First-principles data

Crystal	Space group	Case	Method	Remark	Result
orthorhombic Cd2ZnO3	Imm2	(101) surface	r2SCAN	-	γ_surf 1.2 J/m^2
triclinic Sc7In3S12	P-1	-	r²SCAN+rVV10	-	average surface energy of the equilibrium crystal shape 0.41 J/m^2; fractional area of the dominant set of symmetry-equivalent faces on the Wulff polyhedron 58 %; particle flatness (Wulff model) 2.94; degree of elongation of the equilibrium particle shape 1.07; sphericity of the equilibrium crystal shape 0.74; nanoparticle formation energy (size 5 nm) -1.744 eV/atom
Rb3BiSe3	R3m	-	HSE06	-	calculated bandgap 2.2 eV
Li2ZnGeSe2S2	Pc	-	r²SCAN+rVV10	-	bulk modulus 43 GPa
Sc5Zr2Ta3Os10	I4/mmm	-	r2SCAN	-	E_form -0.6 eV/atom
orthorhombic SrNiIn4	Cmcm	(130) surface, spin polarization neglected	r2SCAN	-	work function 4.0 eV
orthorhombic Dy6HgSi2	Immm	-	r²SCAN+rVV10	-	volume 25 Å³ per atom
hexagonal LiThCu4	P63mc	(10-10) surface	r2SCAN	-	γ_surf 1.3 J/m^2
HfV3O6	R3	-	r2SCAN	the magnetic order is undecided	maximum on-site magnetic moment 1.72 μ_B; magnetisation μ_0M 0.00 T
hexagonal MnFeGe	P-62m	(30-32) surface	r2SCAN	perhaps lowered by a distortion	γ_surf 1.4 J/m^2
orthorhombic InAlAs2	Pna21	-	r²SCAN+rVV10	-	bulk modulus 69 GPa
cubic TiNi12Zn3	Im-3m	-	r2SCAN	-	net magnetic moment μ 0.3 Bohr magnetons per atom